Calculations on an O atom (bonded to 3 In and 1 Ga; 3.39 Å from the defect) at interstitial H (charge -1; as a hydroxyl; nearest metals Ga at 2.5 Å, In at 2.6 Å, Ga at 2.8 Å, In at 3.2 Å and In at 3.3 Å) in non-crystalline In-Ga oxide of metal composition In:Ga = 1:1 with HSE06 on r²SCAN geometries (remark: such values missed their lab check; a learned potential made the glass; metals trap two of the electrons, and in HSE06 such forms are almost never as stable as charge +1) yield a ¹⁷O NMR quadrupolar coupling parameter C_Q of 2.34 MHz.

With LAK on r²SCAN geometries, we obtain for an O atom (bonded to 1 In and 3 Zn; 2.99 Å from the defect) at an O vacancy (charge 0; the missing O was bonded to 1 In and 3 Zn; nearest metals In at 1.9 Å, Zn at 2.0 Å, Zn at 2.5 Å, Zn at 2.6 Å and Zn at 3.3 Å) in non-crystalline In-Zn oxide of metal composition In:Zn = 1:2 (remark: such values missed their lab check; a learned potential made the glass; the structure isn't a minimum in HSE06; includes a lasting rearrangement of the glass) a ¹⁷O NMR quadrupolar coupling parameter C_Q of -1.05 MHz.

With HSE06 on r²SCAN geometries, we obtain for an O atom (bonded to 2 In, 1 Ga and 1 Zn at 1.85 to 2.25 Å) in a-InGaZnO (In:Ga:Zn = 3:1:1) (pristine, quenched model 2) (remark: such values missed their lab check; a learned potential made the glass) a ¹⁷O NMR quadrupolar coupling parameter C_Q of 3.19 MHz.

With DFT-r2SCAN, we obtain for an O atom (bonded to 2 In and 2 Zn; 3.28 Å from the defect) at an O vacancy holding one H (charge -1; as H on metal; the missing O was bonded to 1 In and 3 Zn; nearest metals Zn at 1.8 Å, Zn at 2.1 Å, In at 2.2 Å, Zn at 2.4 Å and Zn at 3.3 Å) in non-crystalline In-Zn oxide of metal composition In:Zn = 1:1 (remark: such values missed their lab check; a learned potential made the glass; it may ionize in a larger cell; metals trap two of the electrons, and in HSE06 such forms are almost never as stable as charge +1) a ¹⁷O NMR quadrupolar coupling parameter C_Q of 1.47 MHz and an EFG asymmetry parameter η of 0.53.

Calculations on an O atom (bonded to 1 In and 2 Zn at 1.90 to 2.09 Å) in a-InGaZnO (In:Ga:Zn = 2:2:1) (pristine, quenched model 7) with r²SCAN with semicore states (remark: such values missed their lab check; a learned potential made the glass) yield a ¹⁷O NMR quadrupolar coupling parameter C_Q of 5.22 MHz.

Calculations on an O atom (bonded to 1 In, 1 Ga and 2 Zn; 3.90 Å from the defect) at interstitial H (charge -1; as a hydroxyl; nearest metals Zn at 2.4 Å, Zn at 2.5 Å, In at 2.6 Å, In at 2.6 Å and In at 2.7 Å) in a-InGaZnO (In:Ga:Zn = 2:1:3) with HSE06 on r²SCAN geometries (remark: such values missed their lab check; a learned potential made the glass; metals trap two of the electrons, and in HSE06 such forms are almost never as stable as charge +1; includes a lasting rearrangement of the glass) yield a ¹⁷O NMR quadrupolar coupling parameter C_Q of 2.24 MHz.

Calculations on an O atom (bonded to 1 In, 1 Ga and 1 Zn; 3.24 Å from the defect) at an O vacancy holding one H (charge -1; as H on metal; the missing O was bonded to 2 Ga and 1 Zn; nearest metals Ga at 1.9 Å, Zn at 2.5 Å, Ga at 2.9 Å, Ga at 3.1 Å and In at 3.6 Å) in amorphous InGaZnO4 with DFT-r2SCAN (remark: such values missed their lab check; a learned potential made the glass; metals trap two of the electrons, and in HSE06 such forms are almost never as stable as charge +1; includes a lasting rearrangement of the glass) yield a ¹⁷O NMR quadrupolar coupling parameter C_Q of 6.13 MHz and an EFG asymmetry parameter η of 0.23.

Calculations on an O atom (of a hydroxyl; neighbours Zn at 2.11 Å (which has 4 O), In at 2.28 Å (5 O), In at 2.48 Å (5 O); H at 0.982 Å; 0.98 Å from the defect) at interstitial H (charge +1; as a hydroxyl; nearest metals In at 2.5 Å, Zn at 2.7 Å, In at 2.8 Å, Ga at 2.9 Å and In at 3.1 Å) in a-InGaZnO (In:Ga:Zn = 2:1:2) with HSE06 on r²SCAN geometries (remark: such values missed their lab check; a learned potential made the glass) yield a ¹⁷O NMR quadrupolar coupling parameter C_Q of -4.82 MHz and an EFG asymmetry parameter η of 0.56.

Calculations on an O atom (bonded to 3 Ga; 3.75 Å from the defect) at interstitial H (charge +1; as a hydroxyl; nearest metals Ga at 2.3 Å, Ga at 2.4 Å, Zn at 2.4 Å, Ga at 2.7 Å and Ga at 2.8 Å) in non-crystalline Ga-Zn oxide of metal composition Ga:Zn = 5:1 with LAK on r²SCAN geometries (remark: such values missed their lab check; a learned potential made the glass) yield a ¹⁷O NMR quadrupolar coupling parameter C_Q of 5.33 MHz.

With r²SCAN with semicore states, we obtain for an O atom (bonded to 2 In and 2 Zn at 1.91 to 2.17 Å) in a-InGaZnO (In:Ga:Zn = 5:1:3) (pristine, quenched model 4) (remark: such values missed their lab check; a learned potential made the glass) a ¹⁷O NMR quadrupolar coupling parameter C_Q of 1.98 MHz.

With LAK on r²SCAN geometries, we obtain for an O atom (bonded to 2 In and 1 Zn; 3.00 Å from the defect) at an O vacancy (charge +2; the missing O was bonded to 1 In and 3 Zn; nearest metals In at 2.0 Å, Zn at 2.4 Å, Zn at 2.4 Å, Zn at 2.5 Å and Zn at 3.1 Å) in a-InGaZnO (In:Ga:Zn = 1:1:4) (remark: such values missed their lab check; a learned potential made the glass) a ¹⁷O NMR quadrupolar coupling parameter C_Q of 5.61 MHz.

Calculations on an O atom (bonded to 3 In at 2.10 to 2.24 Å) in a-InGaZnO (In:Ga:Zn = 3:1:2) (pristine, quenched model 1) with LAK on r²SCAN geometries (remark: such values missed their lab check; a learned potential made the glass) yield a ¹⁷O NMR quadrupolar coupling parameter C_Q of 4.43 MHz.

With LAK on r²SCAN geometries, we obtain for an O atom (bonded to 2 In and 1 Ga at 1.83 to 2.31 Å) in a-InGaZnO (In:Ga:Zn = 3:2:1) (pristine, quenched model 2) (remark: such values missed their lab check; a learned potential made the glass) a ¹⁷O NMR quadrupolar coupling parameter C_Q of 4.23 MHz.

With HSE06 on r²SCAN geometries, we obtain for an O atom (bonded to 1 In and 3 Zn; 3.33 Å from the defect) at an O vacancy holding one H (charge +1; as H on metal; the missing O was bonded to 3 In and 1 Zn; nearest metals Zn at 2.2 Å, In at 2.2 Å, In at 2.3 Å, In at 2.3 Å and Zn at 3.4 Å) in amorphous In-Zn oxide (In:Zn = 2:1) (remark: such values missed their lab check; a learned potential made the glass) a ¹⁷O NMR quadrupolar coupling parameter C_Q of -1.35 MHz.

With LAK on r²SCAN geometries, we obtain for an O atom (bonded to 3 In at 2.04 to 2.11 Å) in non-crystalline In-Ga oxide of metal composition In:Ga = 3:1 (pristine, quenched model 3) (remark: such values missed their lab check; a learned potential made the glass) a ¹⁷O NMR quadrupolar coupling parameter C_Q of 5.33 MHz.

Calculations on an O atom (bonded to 3 Ga at 1.88 to 1.91 Å) in non-crystalline In-Ga oxide of metal composition In:Ga = 1:5 (pristine, quenched model 1) with r²SCAN with semicore states (remark: such values missed their lab check; a learned potential made the glass) yield a ¹⁷O NMR quadrupolar coupling parameter C_Q of 6.07 MHz.